Simulation summary

RPBE gives the Σ51 (551)[1-10] symmetric tilt grain boundary in fcc Ir (remark: not checked against measurements; the cut leaves faces that lie above the crystal's plain ones) an interfacial work of separation of 4.32 J m⁻².
r2SCAN+rVV10 gives the reaction O-H* + PCl3 → O-PCl2* + HCl on amorphous Al2O3 surface bearing 7.2 OH groups per nm² (in-plane cell area 1.11 nm²) (remark: this method missed its lab check on barriers; a lower path may exist; includes a surface proton's move; one patch of a glass that a learned potential made; other bonds change too; the slab has a lower form) an activation barrier relative to the adsorbed state of 0.82 eV.
HSE06 on r2SCAN geometries predicts that a Zn atom (bonded to 5 O; 2.76 Å from the defect) at interstitial H (charge +1; as a hydroxyl; nearest metals Zn at 2.2 Å, Zn at 2.3 Å, In at 2.4 Å, Zn at 2.8 Å and In at 2.9 Å) in amorphous In-Zn-O with In:Zn = 1:1 (remark: such values missed their lab check; a learned potential made the glass) has a ⁶⁷Zn quadrupolar coupling constant C_Q of -11.2 MHz.
r2SCAN+rVV10//rev-vdW-DF2 predicts that beta-platinum dioxide (space group Pnnm) (remark: not checked against measurements) has a ΔG_f(200 °C) from Pt(s) and O2(g, 1 bar), harmonic approximation of -0.334 eV atom⁻¹, a ΔG_f(300 °C) from Pt(s) and O2(g, 1 bar), harmonic approximation of -0.267 eV atom⁻¹ and a ΔG_f(400 °C) from Pt(s) and O2(g, 1 bar), harmonic approximation of -0.201 eV atom⁻¹.
DFT-r2SCAN gives tetragonal (P42/nmc) ZrO2 co-doped with Al on 6.25% and Ga on 6.25% of the cation sites, with compensating vacancies on 3.12% of the O sites (zero stress, one Zr28Al2Ga2O62 special quasirandom structure (SQS)) (remark: not checked against measurements; the tetragonal cell is distorted, and is tetragonal only on average) a shortest cell edge in the pseudocubic setting of 5.062 angstrom, an intermediate-length cell edge in the pseudocubic setting of 5.085 angstrom and a long-axis lattice parameter of the pseudocubic cell of 5.196 angstrom.
HSE06 on r2SCAN geometries predicts that an O atom (bonded to 1 In, 1 Ga and 1 Zn; 3.85 Å from the defect) at interstitial H (charge +1; as a hydroxyl; nearest metals Ga at 2.3 Å, In at 2.5 Å, Ga at 2.5 Å, Zn at 2.6 Å and Ga at 2.7 Å) in amorphous InGaZnO4 (cooled at 270 K/ps) (remark: such values missed their lab check; a learned potential made the glass) has a ¹⁷O quadrupole coupling C_Q (eQV_zz/h) of 6.37 MHz.
rev-vdW-DF2 gives SiI4 adsorbed on Si-terminated ZrSi2(021) (axes c < a < b) (remark: some starts fell apart, so it may be short-lived) a minimum adsorbate–surface I–Zr distance of 3.09 angstrom, a shortest bond from adsorbate Si to surface Si of 2.51 angstrom and a longest I-Si bond length in the adsorbate of 2.67 angstrom.
ωB97M-V//ωB97X-D3(BJ) predicts that Co(CO)2(NO)(N2)⁺ → Co(CO)2(NO)⁺ + N2 (gas phase) (remark: not checked against measurements; spin-contaminated) has an E_diss at 0 K of 0.44 eV.
HSE06-D3(BJ)//r2SCAN+rVV10 gives the reaction Si-H* + HfCl4 → Si-Cl* + HfHCl3 on β-Si3N4(0001) with Si-H and NH surface densities of 6.0 and 6.0 nm⁻² (in-plane cell area 1.50 nm²) (remark: r2SCAN+rVV10 missed its lab check on barriers) an activation barrier relative to the adsorbed state of 1.53 eV and an E_TS − E(separated reactants) of 0.64 eV.
DFT-HSE06 predicts that V_O near the SiO2/Si(111) interface (3.8 Å from interface 2 in a-SiO2, coordinated by 2 Si) (remark: one site in one model; one charge is only metastable; this method missed its lab check) has a +1/0 trap level above the valence band edge of amorphous SiO2 of 2.05 eV and a separation between the amorphous SiO2 conduction-band edge and the +1/0 trap level, E_C − E_t of 5.42 eV.
DFT-r2SCAN gives Cl replacing Si at the Σ3 (112)[1-10] symmetrical tilt grain boundary in C1 CoSi2 (one impurity atom per 1.04 nm²) (remark: not checked against measurements) an E_seg at the most stable segregation site, relative to a substitutional site in bulk CoSi2 (negative if bound) of -1.17 eV.
DFT-r2SCAN predicts that the (110) 180° DW in the tetragonal phase of KNbO3 (ε_xx = ε_yy = -1%, polar axis along z) (remark: not checked against measurements; the path didn't fully converge) has an energy barrier for domain-wall motion by one step, per unit area of 95.5 mJ/m².
ωB97M-V/C-PCM//B3LYP-D4 predicts that the aqueous cleavage of the Si-O bond of Si(OH)2-O in the ring Si(OH)2O(Si(OH)2O)2 (a cluster model of strained SiO2) by HF2⁻ (microsolvated by 3 extra waters, 1 mol/L etchant, associative route) (remark: this method missed its lab check; the change with temperature is unreliable) has a log10(k_Eyring/s⁻¹) per bond at 80 °C with 1 mol/L etchant of 5.6.
r2SCAN on r2SCAN+rVV10 geometries gives 2H-MoS2 (P63/mmc) containing 2.3×10²¹ cm⁻³ substitutional Nb_Mo defects (12.5% of Mo sites) (layered crystal in bulk form, neutral dopant superlattice, r2SCAN+rVV10 cell parameters of the undoped host, SOC excluded) (remark: not checked against measurements) a change in energy on doping of the lowest level arising from the conduction band edge splitting of 0.083 eV, a spectral weight of the lowest sublevel of the split CBM of 72 %, an E(2nd-lowest split CBM level, doped) − E_CBM(undoped) of 0.156 eV and a Bloch spectral weight of the next-to-lowest level of the split CB edge of 18 %.
r2SCAN + a Boltzmann size-effect model gives D0a MoNi3 (top surface (101), transport within that plane at right angles to [010], monocrystalline, completely diffuse boundary scattering, cell chosen with a < b) (remark: not checked against measurements; its bulk resistivity comes from a calculation that missed its lab check) a ρ_film (5 nm, 295 K) of 72.6 μΩ·cm, a ρ_film (10 nm, 295 K) of 61.7 μΩ·cm and a ρ_film (20 nm, 295 K) of 56.2 μΩ·cm.
PBE0-D3(BJ)//ωB97X-D3(BJ) gives the gas-phase dissociative electron attachment e⁻ + LaCp → La⁻ + Cp (remark: not checked against measurements; a ground state's spin is unsure; an atom's spin-orbit lowering may be too small) a thermodynamic threshold energy at 0 K of 3.69 eV.